Simulation summary

1. Si6V2W(0 0 1) in #21, 12.7 Å thick film: HISS (remark: doubtful) WF 4.75 eV
2. GaNiV(11-20) in #194, 4.1 Å thick film: HSEsol+SOC calculated E_g 0.00 eV